Ta substituting for Mo in WMoSe2Te2 (space group P-6m2) (1 in 4) was studied in DFT (LDA) (remark: doubtful: it includes the strain energy of another functional's geometry), where its substitutional energy equals 0.07 eV. Within DFT (LDA), a (11-20)-oriented CdHgAsI surface (space group No. 160) (4.4 Å film) is found to have an E_surf of 0.19 J/m². Within BLYP, the (001) surface of KNaTe (space group Pnma) (14.1 Å film) is found to have an ionisation energy of 2.95 eV. Within DFT-PBEsol, vacancy-ordered double perovskite cesium chloroplatinate is found to have an enthalpy of formation of -1.34 eV/atom. HfSiC2 (space group No. 160) was studied in DFT-PBEsol, where its calculated Eg equals 1.18 eV. BiSb3Te6 (space group No. 6) was studied in PET-MAD-S 1.6+D3(BJ) (machine-learned potential), where its average volume per atom equals 33.4 A^3/atom. Sr2ZrTiO6 (space group Fm-3m) was studied in DFT-r2SCAN, where its enthalpy of formation equals -3.50 eV/atom. The (100) surface of Hf3C2N (space group C2/m) (6.8 Å film) was studied in PET-MAD-S 1.6 (machine-learned potential), where its E_surf equals 1.74 J/m².